DFT results

* Lu2PdAg (space group P4/mmm): vdW-DF-cx (remark: without LO-TO splitting) top optical phonon 133 cm-1
* monoclinic InCuBeSe₃ (space group No. 8): PBEsol (remark: without LO-TO splitting) top optical phonon 509 cm-1
* cubic cesium hexafluorotantalate (CsTaF₆) (space group No. 225): PBEsol (remark: without LO-TO splitting) top optical phonon 682 cm-1
* orthorhombic Ca₃GeF₂ (space group No. 63), on the lattice of Ca3SnF2: HSE06 (remark: without LO-TO splitting) top optical phonon 393 cm-1
* monoclinic LiSe₈ (space group No. 12): HSE06+D3(BJ) (remark: without LO-TO splitting) top optical phonon 386 cm-1
* ReCrB2 (space group Amm2): HSE06 (remark: without LO-TO splitting) top optical phonon 784 cm-1
* cubic Ru₃Si (space group No. 225), on the lattice of Fe3Si: PET-OMat-S (machine-learned potential) (remark: without LO-TO splitting) top optical phonon 394 cm-1
* orthorhombic Cu₄CdLi₅ (space group No. 65): PET-OMat-S (machine-learned potential) (remark: without LO-TO splitting) top optical phonon 431 cm-1